PET-OMat-S (machine-learned potential) gives the LaCuNiGe2 (1 0 0) surface (#119) (8.3 Å thick layer) a surface energy of 1.16 J/m².
r²SCAN gives the Cd3Hg2S2Te3 (11-20) surface (#160) (6.6 Å thick layer) a surface energy of 0.24 J/m².
HISS gives the La2OSe2 (1 1 0) surface (#36) (16.1 Å thick layer) (remark: doubtful: it includes the strain energy of another functional's geometry) a surface energy of 0.94 J/m².
N12-SX predicts that the SrCu3 (11-20) surface (#166) (8.3 Å thick layer) (remark: doubtful: it includes the strain energy of another functional's geometry) has a surface energy of 1.00 J/m².
PBEsol gives the Cu2CdSiSe3Te (0 1 0) surface (#8) (12.3 Å thick layer) a surface energy of 0.51 J/m².
r2SCAN+D3(BJ)-ATM predicts that the ThNCl (1 0 0) surface (#129) (12.1 Å thick layer) has a surface energy of 1.11 J/m².
r²SCAN predicts that the TlHgCl3 (0 1 0) surface (#62) (8.6 Å thick layer) (remark: doubtful: it includes the strain energy of another functional's geometry) has a surface energy of 0.16 J/m².
PET-OMat-S (machine-learned potential) gives the Co3CuAl2 (11-20) surface (#156) (6.5 Å thick layer) a surface energy of 1.69 J/m².
WC gives the NbW2Mo (1 1 0) surface (#216) (11.2 Å thick layer) (remark: doubtful: it includes the strain energy of another functional's geometry) a surface energy of 3.35 J/m².
MACE-MPA-0 (machine-learned potential) gives the ZrCoSi (0 1 0) surface (#11) (3.8 Å thick layer) a surface energy of 2.16 J/m².
optB86b-vdW gives the Sc6WSb2 (10-10) surface (#189) (19.6 Å thick layer) (remark: doubtful: it includes the strain energy of another functional's geometry) a surface energy of 1.17 J/m².
PBEsol gives the (100) surface of Ta3Mo5 (I4/mmm) (6.7 Å film) a surface energy of 3.18 J/m².
r²SCAN predicts that the Tl2HgSiSe4 (1 0 0) surface (#121) (11.9 Å thick layer) has a surface energy of 0.17 J/m².
r²SCAN predicts that the Pb2Ti3O8 (1 1 0) surface (#12) (16.0 Å thick layer) has a surface energy of 0.61 J/m².
r²SCAN gives the Ti4MnSe8 (0 0 1) surface (#216) (15.5 Å thick layer) (remark: doubtful) a surface energy of 0.25 J/m².
LDA gives the TaRhCoZn (1 0 0) surface (#119) (6.0 Å thick layer) (remark: doubtful: it includes the strain energy of another functional's geometry) a surface energy of 3.12 J/m².
PBEsol predicts that the TlNi3O6 (0 1 0) surface (#12) (12.7 Å thick layer) has a surface energy of 1.08 J/m².
PBEsol predicts that the Mg4La2PtAg (1 1 0) surface (#38) (7.8 Å thick layer) has a surface energy of 1.19 J/m².
PBEsol predicts that the La3RhAg2In3 (10-10) surface (#189) (19.5 Å thick layer) has a surface energy of 0.96 J/m².
PET-OMat-S (machine-learned potential) predicts that the Ga2Sn2Bi (1 0 0) surface (#127) (4.3 Å thick layer) has a surface energy of 0.40 J/m².
HSE06 predicts that the WAlO4 (1 1 0) surface (#12) (9.7 Å thick layer) has a surface energy of 1.49 J/m².
r²SCAN predicts that the CuAl11 (1 0 0) surface (#12) (14.5 Å thick layer) has a surface energy of 0.86 J/m².
r²SCAN gives the (010) surface of KHg2AlS4 (I222) (11.2 Å film) a surface energy of 0.19 J/m².
vdW-DF2 predicts that the (100) surface of Ga2BN3 (Imm2) (8.8 Å film) (remark: doubtful: it includes the strain energy of another functional's geometry) has a surface energy of 1.34 J/m².